{"formula": "In2Te5", "sg": "C2/m", "xc": "r²SCAN+rVV10", "electric field gradient (EFG) Vzz at indium nuclei [×10²¹ V/m²]": -8.22, "asymmetry parameter η of the In EFG tensor": 0.30, "unsigned quadrupole coupling constant (QCC) of In [MHz]": 154, "maximum indium nuclear quadrupole resonance (NQR) frequency [MHz]": 25.4}
{"formula": "Rb2Hf3OF12", "sg": "R-3m", "xc": "r2SCAN meta-GGA", "electric field gradient (EFG) Vzz at hafnium nuclei [×10²¹ V/m²]": -17.9, "asymmetry parameter η of the Hf EFG tensor": 0.65, "unsigned quadrupole coupling constant (QCC) of Hf [MHz]": 1457, "maximum hafnium nuclear quadrupole resonance (NQR) frequency [MHz]": 298, "electric field gradient (EFG) Vzz at oxygen nuclei [×10²¹ V/m²]": -0.30, "asymmetry parameter η of the O EFG tensor": 0.00}
{"formula": "ordered Ba0.25Sr0.75CoO3", "sg": "P1", "xc": "r²SCAN+U", "electric field gradient (EFG) Vzz at barium nuclei [×10²¹ V/m²]": 12.0, "asymmetry parameter η of the Ba EFG tensor": 0.09, "unsigned quadrupole coupling constant (QCC) of Ba [MHz]": 68.5, "maximum barium nuclear quadrupole resonance (NQR) frequency [MHz]": 34.3}
{"formula": "ScZrSb2", "sg": "R-3m", "xc": "r²SCAN+rVV10", "electric field gradient (EFG) Vzz at scandium nuclei [×10²¹ V/m²]": 0.43, "asymmetry parameter η of the Sc EFG tensor": 0.00, "unsigned quadrupole coupling constant (QCC) of Sc [MHz]": 2.26, "maximum scandium nuclear quadrupole resonance (NQR) frequency [MHz]": 0.485, "electric field gradient (EFG) Vzz at zirconium nuclei [×10²¹ V/m²]": -1.39, "asymmetry parameter η of the Zr EFG tensor": 0.00}
{"formula": "Rb2ZrS4", "sg": "Pbca", "xc": "r²SCAN+rVV10", "electric field gradient (EFG) Vzz at zirconium nuclei [×10²¹ V/m²]": 6.37, "asymmetry parameter η of the Zr EFG tensor": 0.70, "unsigned quadrupole coupling constant (QCC) of Zr [MHz]": 27.1, "maximum zirconium nuclear quadrupole resonance (NQR) frequency [MHz]": 7.54}
{"formula": "Ca3Pt8As", "sg": "R3m", "xc": "r2SCAN meta-GGA", "electric field gradient (EFG) Vzz at arsenic nuclei [×10²¹ V/m²]": -7.03, "asymmetry parameter η of the As EFG tensor": 0.00, "unsigned quadrupole coupling constant (QCC) of As [MHz]": 52.9, "maximum arsenic nuclear quadrupole resonance (NQR) frequency [MHz]": 26.4}
{"formula": "LiRaZr2F11", "sg": "I4/m", "xc": "r2SCAN meta-GGA", "electric field gradient (EFG) Vzz at lithium nuclei [×10²¹ V/m²]": 0.068, "asymmetry parameter η of the Li EFG tensor": 0.00, "unsigned quadrupole coupling constant (QCC) of Li [MHz]": 0.066, "maximum lithium nuclear quadrupole resonance (NQR) frequency [MHz]": 0.033, "electric field gradient (EFG) Vzz at radium nuclei [×10²¹ V/m²]": -10.7, "asymmetry parameter η of the Ra EFG tensor": 0.00}
{"formula": "NiCr5S8", "sg": "P-1", "xc": "r2SCAN meta-GGA", "electric field gradient (EFG) Vzz at nickel nuclei [×10²¹ V/m²]": -4.73, "asymmetry parameter η of the Ni EFG tensor": 0.17, "unsigned quadrupole coupling constant (QCC) of Ni [MHz]": 18.5, "maximum nickel nuclear quadrupole resonance (NQR) frequency [MHz]": 9.31}
{"formula": "Cs3Ag2CaCl9", "sg": "P-3m1", "xc": "r²SCAN+rVV10", "electric field gradient (EFG) Vzz at silver nuclei [×10²¹ V/m²]": -0.53, "asymmetry parameter η of the Ag EFG tensor": 0.00, "electric field gradient (EFG) Vzz at calcium nuclei [×10²¹ V/m²]": -0.54, "asymmetry parameter η of the Ca EFG tensor": 0.00, "unsigned quadrupole coupling constant (QCC) of Ca [MHz]": 0.535, "maximum calcium nuclear quadrupole resonance (NQR) frequency [MHz]": 0.115}
{"formula": "MnTiWO6", "sg": "P-31c", "xc": "r²SCAN+U", "electric field gradient (EFG) Vzz at manganese nuclei [×10²¹ V/m²]": 0.23, "asymmetry parameter η of the Mn EFG tensor": 0.00, "unsigned quadrupole coupling constant (QCC) of Mn [MHz]": 1.85, "maximum manganese nuclear quadrupole resonance (NQR) frequency [MHz]": 0.556, "electric field gradient (EFG) Vzz at titanium nuclei [×10²¹ V/m²]": 1.14, "asymmetry parameter η of the Ti EFG tensor": 0.00}
{"formula": "MnP-type RhSb", "xc": "r2SCAN meta-GGA", "electric field gradient (EFG) Vzz at rhodium nuclei [×10²¹ V/m²]": -1.14, "asymmetry parameter η of the Rh EFG tensor": 0.60, "electric field gradient (EFG) Vzz at antimony nuclei [×10²¹ V/m²]": 13.4, "asymmetry parameter η of the Sb EFG tensor": 0.73, "unsigned quadrupole coupling constant (QCC) of Sb [MHz]": 176, "maximum antimony nuclear quadrupole resonance (NQR) frequency [MHz]": 48.7}
{"formula": "CsBiSnS3", "sg": "P21/m", "xc": "r²SCAN+rVV10", "electric field gradient (EFG) Vzz at cesium nuclei [×10²¹ V/m²]": -9.82, "asymmetry parameter η of the Cs EFG tensor": 0.48, "unsigned quadrupole coupling constant (QCC) of Cs [MHz]": 0.814, "maximum cesium nuclear quadrupole resonance (NQR) frequency [MHz]": 0.170, "electric field gradient (EFG) Vzz at bismuth nuclei [×10²¹ V/m²]": 3.45, "asymmetry parameter η of the Bi EFG tensor": 0.99}